First-principles data

| compound | case | method | remark | molecular E_ads, negative for exothermic adsorption [eV] |
|---|---|---|---|---|
| amorphous SiO2 surface bearing 4.1 OH groups per nm² | (cyclopentadienyl)tris(dimethylamido)hafnium adsorbed on a full inhibitor layer of butyl(dimethylamino)dimethylsilane (bound by SiMe2(nBu)(NMe2) + H* → SiC6H15* + C2H7N; 2.1 per nm²), less one molecule per cell,, lateral cell area: 1.45 nm² | r2SCAN+rVV10 | not checked against measurements; one patch of a glass that a learned potential made; the slab has a lower form | -1.05 |
| clean (0001) surface of ruthenium | tricarbonyl(trimethylenemethane)ruthenium adsorbed on a full inhibitor layer of trichloro(propyl)silane (bound by Si(nPr)Cl3 → SiC3H7Cl* + 2 Cl*; 1.3 per nm²), less one molecule per cell,, lateral cell area: 1.57 nm² | optB88-vdW//r2SCAN+rVV10 | not checked against measurements | -3.07 |
| a-Si3N4 with an areal density of 4.3 per nm² for NH2 and 4.3 per nm² for NH | HfI4 adsorbed on a full inhibitor layer of acetic acid (bound by AcOH + NH2* → C2H3O2* + NH3; 4.3 per nm²), less one molecule per cell,, lateral cell area: 1.16 nm² | r2SCAN+rVV10 | not checked against measurements; one patch of a glass that a learned potential made; the slab has a lower form | -1.84 |